* VAlO3 (#161): r²SCAN+U (remark: not an altermagnet) transport spin polarization for the optimal current direction 0.00 %, maximum altermagnetic splitting ΔE_max 0.00 eV, average altermagnetic (AM) splitting of opposite-spin bands 0.000 eV
* ordered Sc0.5Ga0.5N (#31): DFT (r2SCAN) D_calc 5.12 g cm⁻³, cohesive energy E_c 5.43 eV per atom
* Al8Cr2Mo (#12): DFT (r2SCAN) maximum atomic magnetic moment μ_max 2.57 Bohr magnetons, magnetic polarization J 0.00 T, abs(P(E_F)) 0.00 %, E(lowest non-FM order) − E(FM) -137 meV per magnetic atom
* InZn2Co (#65): DFT (r2SCAN) D_calc 7.49 g cm⁻³, E_compound − E_competing phases 60 meV per atom, cohesive energy E_c 2.51 eV per atom, total density of states (TDOS) at E_F 0.17 per eV per atom
* Zn2Os2Mn4C (#123): DFT (r2SCAN) maximum atomic magnetic moment μ_max 3.00 Bohr magnetons, magnetic polarization J 1.31 T, abs(P(E_F)) 11 %, E(lowest non-FM order) − E(FM) 41 meV per magnetic atom
* Cs4PtN6 (#122), (001) facet: r²SCAN+rVV10 E_surf 0.24 J m⁻²
* MgBeMo2N4 (R3m): DFT (r2SCAN) magnetization M 0.00 Bohr magnetons per atom
* BiCdLi (#216), (331) facet: r²SCAN+D4 E_surf 0.44 J m⁻²
* Ag22Cd14Zn8S9 (P-4m2): DFT (r2SCAN) bulk modulus B 81 GPa
* Sr5C2Te (#65): DFT (r2SCAN) magnetization M 0.00 Bohr magnetons per atom
* Pd11Ni2Sr5 (#187): DFT (r2SCAN) ΔE_f -0.51 eV per atom
* Ga12Co3Mn (#38): DFT (r2SCAN) volume 15.6 Å³/atom
* Co3FeY2Lu2C4 (#115): DFT (r2SCAN) magnetization M 0.00 Bohr magnetons per atom
* Nb4TiTe2S6 (#194), (0001) facet: DFT (r2SCAN) E_vac − E_F 3.88 eV
* InCuCs2Cl6 (#139): HSEsol magnetization M 0.00 Bohr magnetons per atom
* RuRh3O8 (#71), double counting: following, bands: r2scan, kelvin: 600: r²SCAN+DMFT at 600 K magnetic-ion contribution to the states at the poorer edge of the DMFT gap (0 if there is no gap or a wide band sets it) 0.00 %, quasiparticle renormalization factor Z (DMFT) 0.00